According to HSE06, Sn on Ti's site in rhombohedral BaTiO3 (R3m) (remark: this charge state isn't settled) has a nearest-neighbour Sn–O distance, charge state +1 of 2.04 Å, a Δr(Sn) from the lattice site, q = +1 of 0.13 Å, a nearest-neighbour Sn–O distance, charge state 0 of 2.04 Å and a Δr(Sn) from the lattice site, q = 0 of 0.14 Å.